Ir/Cu(110) (single adatom, 1.5% biaxial tensile strain)
functional: r2SCAN+rVV10
remark: the adatom is metastable, as it's lower once it enters or rearranges the surface
adatom–surface-atom exchange energy: -0.672 eV